Computed values

Q: What does transition-state theory on rev-vdW-DF2//r²SCAN+rVV10 give for the reaction Si2H6(g) + H* → SiH3* + SiH4(g) (exchange with a surface group; the molecule's Si atom gives one of its own H atoms to the leaving group, and takes the surface's) at a surface Si atom on H-passivated Si(001)-(2×1) with −1.5% biaxial in-plane strain (in-plane supercell area 2.29 nm²) (remark: not checked against measurements)?
A: The log10 of the rate of crossing the barrier in s⁻¹ (from the gas at 1 Torr, per free site, 400 °C) is -8.5, the log10 of the rate of crossing the barrier in s⁻¹ (from the gas at 1 Torr, per free site, 600 °C) is -5.9, the log10 of the rate of crossing the barrier in s⁻¹ (from the gas at 1 Torr, per free site, 800 °C) is -4.3, the log10 of the rate of crossing the barrier in s⁻¹ (from the gas at 1 Torr, per free site, 1000 °C) is -3.1, the log10 of the rate constant of crossing the barrier in s⁻¹ (from the adsorbed state, 400 °C) is -0.1 and the log10 of the rate constant of crossing the barrier in s⁻¹ (from the adsorbed state, 600 °C) is 2.8.

Task: estimate the r²SCAN+rVV10 result for SiH4 adsorbed on AlN(0001), F-terminated at θ = 3/4 with respect to top Al (undissociated, 1.00 molecules/nm²) (remark: the slab has an unscreened polarization field; a bond of the surface opens).
Answer: net Bader charge on the adsorbate 0.06 e and vacuum level shift on adsorption 0.30 eV